Computed values

Au9Cd3SnPb2 in R3, rhombohedral was studied in DFT (PBEsol), where its volume equals 21.2 Å3/atom.
An isolated sheet of ordered Zr0.5Ti0.5Se2 in P2/m, monoclinic (3 layers) was studied in DFT-LDA, where its vacuum work function equals 5.67 eV.